compound  symmetry  functional  B0 [GPa]
La2Pb5Sn3  #65  DFT-r2SCAN  49